Simulation summary

## BeAg2SiS4 [Pc], (0 1 1) slab
r2SCAN meta-GGA results
γ_surf: 0.33 J m⁻²

## SrSi7P10 [P1], (010) surface
r2SCAN meta-GGA results
remark: may be polar
γ_surf: 0.81 J m⁻²

## defect chalcopyrite Ga2CdS4 [I-4], (1 0 1) slab
r2SCAN+rVV10 results
remark: may be polar
γ_surf: 0.68 J m⁻²

## cubic K2CsSb, (1 0 0) slab
r2SCAN+rVV10 results
γ_surf: 0.41 J m⁻²

## Ag2HgGeSe4 [I-42m], (103) surface
r2SCAN meta-GGA results
γ_surf: 0.30 J m⁻²

## AuBaO2 [C2/m], (1 1 0) slab
r2SCAN meta-GGA results
γ_surf: 0.54 J m⁻²

## D019 Ti3In [P63/mmc], (30-31) surface
r2SCAN meta-GGA results
γ_surf: 1.86 J m⁻²

## YLa3O6 [R-3], (0001) slab
r2SCAN meta-GGA results
γ_surf: 1.04 J m⁻²

## tetragonal Pt2Si, (2 1 3) slab
r2SCAN meta-GGA results
γ_surf: 1.52 J m⁻²

## olivine-type Ca2SiS4, (1 0 0) slab
r2SCAN meta-GGA results
γ_surf: 0.60 J m⁻²

## Zn2Ni3Ca [Cmmm], (0 1 0) slab, spin-unpolarized
r2SCAN meta-GGA results
γ_surf: 1.53 J m⁻²

## BiSnLa [Cmcm], (1 1 1) slab
r2SCAN+rVV10 results
γ_surf: 0.93 J m⁻²